First-principles data

Formula, System, Theory, Remark, Net s spin on the atom (in its PAW sphere) [electrons], Net p spin on the atom (in its PAW sphere) [electrons], Net d spin on the atom (in its PAW sphere) [electrons]
InGaZnO4 quenched into the amorphous state at 3 K ps⁻¹, "Zn atom (neighbours O at 1.97, 1.97, 2.07 and 2.14 Å; H at 1.70 Å; nearest metal Zn at 2.87 Å; 1.7 Å from the defect) at interstitial H (charge 0; as H on metal; nearest metals Zn at 1.7 Å, Zn at 1.8 Å, Ga at 2.9 Å, Zn at 3.4 Å and Zn at 3.5 Å)", DFT-r2SCAN, a learned potential made the glass; this form is never the stable one in HSE06, -0.009, 0.012, 0.075